DFT results

r²SCAN run on Mo2 N1 Zn1 (P-6m2, No. 187) finished: formation energy from the elements = -0.20 eV/atom
r²SCAN run on Mn3 O6 Sr1 (R3, No. 146) finished: formation energy from the elements = -2.27 eV/atom